Calculated properties

Crystal  Space group  Case  Functional  Defect formation enthalpy ΔH_f [eV]
tetragonal Y2GaS  I41/amd  V_Y⁰, Y-rich  r²SCAN+rVV10  3.59
TlNbO4  P2/c  neutral Nb vacancy, Nb-rich  DFT (r2SCAN)  14.17
rhombohedral Sr3LaNb3O12  R3  V_O⁰, O-rich  DFT (r2SCAN)  6.07
orthorhombic HfSnO4  Cmmm  V_O⁰, O-rich  hybrid DFT (HSE06)  4.76
TmAgTe2  P-421m  neutral Te vacancy, Te-rich  r²SCAN+rVV10  2.95
orthorhombic Y3CdN  Imma  V_N⁰, N-rich  DFT (r2SCAN)  4.60
orthorhombic K2CuTaSe4  Fddd  V_Cu⁰, Cu-rich  DFT (r2SCAN)  1.50
tetragonal Tl4CdI6  P4/mnc  V_I⁰, I-rich  r²SCAN+rVV10  2.48
triclinic Ca2La2MgTi3O12  P1  V_Ti⁰, Ti-rich  DFT (r2SCAN)  13.71
rhombohedral CaCdO2  R-3m  V_O⁰, O-rich  DFT (r2SCAN)  4.77
orthorhombic BaCdSe2  Pnma  V_Cd⁰, Cd-rich  r²SCAN+rVV10  2.72
monoclinic ScTi2N3  C2/m  V_N⁰, N-rich  DFT (r2SCAN)  3.52
trigonal Ba3FeNb2O9  P-3m1  V_O⁰, O-rich  DFT (r2SCAN)  5.82
cubic AlZr4Se8  F-43m  V_Se⁰, Se-rich  DFT (r2SCAN)  3.52
chromium aluminium carbide MAX phase  -  V_Al⁰, Al-rich  DFT (r2SCAN)  2.69
B1 yttrium mononitride  -  V_N⁰, N-rich  r²SCAN+rVV10  2.99